DFT results

At the DD-RSH-CAM level, a substitutional nickel impurity at the germanium site in Ge4SeS3 (space group P-1) (an ordered alloy, on the 2i site with 3 S neighbours at a mean 2.44 Å) shows a nearest-neighbour distance d_NN of Ni (neighbour: S), charge 0 of 2.33 Å and an off-center displacement of Ni (charge state 0) of 0.35 Å.